First-principles data

silanol-terminated SiO$_{2}$ (α-cristobalite, (101) face) with 4.9 single ≡Si–OH sites per nm², C atom (in C4H9Cl2HfO; bonded to 3 H and C; one of 3 alike) of the adsorbed product of the step O-HfCl3* + tBuOH → O-HfCl2(OtBu)* + HCl (earlier: HfCl4 binds at O-H and loses Cl as HCl), coverage 0.61 per nm² by r²SCAN ΔSCF on r²SCAN+rVV10 geometries (remark: not checked against measurements; the product may have lower forms) -> core-level C 1s binding-energy shift (relative to C bonded to 3 H and C in gaseous tBuOH) -0.28 eV, initial-state part of the C 1s shift (relative to C bonded to 3 H and C in gaseous tBuOH) 0.43 eV, final-state (screening) part of the C 1s shift (relative to C bonded to 3 H and C in gaseous tBuOH) -0.71 eV